First-principles data

At the r2SCAN meta-GGA level, an In atom (bonded to 5 O; 3.49 Å from the defect) at interstitial H (charge +1; as a hydroxyl; nearest metals Ga at 2.3 Å, In at 2.7 Å, In at 2.8 Å, Ga at 2.8 Å and In at 3.0 Å) in amorphous InGaZnO4 (remark: not checked against measurements; a learned potential made the glass; without the cell's charged background, about 0.2 eV higher per unit of positive charge; with the core hole its sign may differ) shows an initial-state In 1s binding-energy shift (relative to its element's mean in the defect-free film) of 0.34 eV and an initial-state In 1s binding-energy shift (relative to the same atom without the defect) of 0.09 eV.